Computed values

Q: What does r²SCAN+rVV10 give for one Ne atom in amorphous ZrSiO4 (at one cell's bottleneck, in a ring of 5 Zr and 5 O atoms, centred 1.6 Å from the nearest atom of the undisturbed glass, closest contact Ne to O 2.31 Å) (remark: a learned potential made the glass; bonds of the glass change)?
A: The length of the diffusive jump over the energy barrier is 3.1 Å, the largest shift in position of a glass atom from before to after the hop is 0.2 Å, the activation energy for that single hop out of the shallower well (coarser computational settings) is 0.56 eV and the migration energy E_m for that individual jump from its deeper side, computed with coarser settings is 0.57 eV.

Task: estimate the PBE0-D3(BJ)//ωB97X-D3(BJ) result for the gas-phase dissociative ionization e⁻ + Se(NH2)(NHtBu) → Se(NH2)⁺ + NHtBu + 2 e⁻ (remark: not checked against measurements).
Answer: 0 K thermochemical limit for the reaction 10.70 eV

Task: estimate the r²SCAN+rVV10//rev-vdW-DF2 result for HI* + O* → OH* + I* on Ni2Al3 (10-11), Al-terminated surface (remark: not checked against measurements).
Answer: reaction energy relative to isolated adsorbed species, without coadsorbate interactions -1.63 eV

Q: What does HSE06 on r²SCAN+rVV10 geometries give for γ-InSe:Cl (R3m) with 3.12% of Se replaced by Cl (5.3 × 10^20 cm^-3) (bulk layered solid, neutral supercell doping, In-bonded site (3 neighbors) in the +z half of its layer, frozen undoped r2SCAN+rVV10 lattice, scalar-relativistic (no SOC)) (remark: not checked against measurements)?
A: The Fermi level position above the conduction band edge of the undoped host in the rigid-band approximation (RBA) at the same electron count is 0.804 eV and the density of states at the Fermi energy for a rigid-band model of the pristine host with equal electron density is 4.6e+21 per eV per cm³.